Calculated properties

Task: estimate the RPBE//rev-vdW-DF2 result for the reaction Ru(Me-amd)2* → Ru(CH3NC(CH3)NCH2)(Me-amd)* + H* on Ru(10-15) (Me-amd: N,N'-dimethylacetamidinate) (remark: this method puts whole depositions too far uphill).
Answer: ΔE_rxn (species adsorbed separately) -0.22 eV

Task: estimate the RPBE//rev-vdW-DF2 result for the reaction AlH(CH3)2* + RuF5* → AlH(CH3)2F* + RuF4* on Al/Ru-terminated RuAl(110) (remark: this method puts whole depositions too far uphill).
Answer: ΔE_rxn (species adsorbed separately) -0.89 eV